At the PBE level, AsCa2Mg4N3 in Cm shows a D_calc of 3.077 g/cm3, an average nearest-neighbor distance of 2.269 angstrom, a cell parameter a of 14.50 angstrom, a unit-cell edge length b of 3.706 angstrom, a lattice constant c of 6.623 angstrom and a conventional unit cell angle β of 116.8 °.
According to PBE, Zn substituting for Fe in FeNbO4 in F222 (1 in 8) has a theoretical width of the largest electronic gap close to EF of 0.336 eV and a theoretical HOMO-LUMO gap of 0.000 eV. In the lab, undoped FeNbO4 (phase not stated) shows a band gap of 2.05 eV (indirect, photoelectrolysis quantum efficiency).